DFT results

compound & space group & theory & density of states at the Fermi energy [per eV per atom] \\
\hline
Mn$_3$Cr$_3$S$_8$ & R-3m & r2SCAN & 0.24 \\
La4Ge2C & Cmce & r2SCAN & 0.077 \\
Cu$_2$MgAsSe$_4$ & I-42m & r2SCAN & 0.42 \\
V$_8$GaC$_4$ & C2/m & r2SCAN & 0.69 \\
NbPdAl$_2$ & P4/mmm & r2SCAN & 0.35 \\
Ti$_5$Mn & P4/mmm & r2SCAN & 1.00 \\
Pd6AgSb & P4/mmm & r2SCAN & 0.72 \\
CaAuIn4 & Cmcm & r2SCAN & 0.26 \\
C$_{24}$H$_{24}$F$_6$PS$_{16}$ & P-1 & r2SCAN+rVV10 & 0.056 \\
Pt$_3$Te$_2$ & C2/c & r2SCAN & 0.40 \\
Ag$_6$ZnAl$_5$ & C2/m & r2SCAN & 0.32 \\
La$_2$Pt$_2$Te & P4/mbm & r2SCAN+rVV10 & 0.30 \\
CsCuCrTe$_2$Se & P2$_1$/m & r2SCAN+rVV10 & 0.26 \\
Sc$_6$Pd$_5$Pt & Immm & r2SCAN & 0.58 \\
HfZrCo$_2$ & P4/mmm & r2SCAN & 0.47 \\
LaPtAgAl5 & Imm2 & r2SCAN & 0.29 \\
NbV$_2$Mo$_2$ & R-3m & r2SCAN & 0.76 \\
V$_2$Ni$_3$Ir$_4$ & C2/m & r2SCAN & 0.93 \\
Rb$_2$IrNb$_3$O$_{12}$ & R-3m & r2SCAN & 0.32 \\
Ti$_2$NiAl & P4/mmm & r2SCAN & 0.61 \\
Y$_2$CoCuC & P4/mmm & r2SCAN & 0.42 \\
ScIrSi & P-62m & r2SCAN & 0.26 \\
Sc$_6$Sb$_2$TeSe$_3$ & C2/m & r2SCAN & 0.49 \\
BaCa3Zn2 & P4mm & r2SCAN & 0.73 \\
MoMnInC & P-3m1 & r2SCAN & 0.31 \\
Ba2LaF8 & Immm & r2SCAN & 0.44 \\
Zr$_3$Al$_3$Si$_2$ & P-62m & r2SCAN & 0.48 \\
La$_2$RuZn$_2$ & C2/m & r2SCAN & 0.64 \\
CuPtSe$_4$ & C2/m & r2SCAN+rVV10 & 0.42 \\
Zr$_{13}$Pt$_2$ & P-1 & r2SCAN & 1.00 \\
Sr2SnBi4 & I4/mmm & r2SCAN+rVV10 & 0.45 \\
Fe3AuN & Pm-3m & r2SCAN & 0.48 \\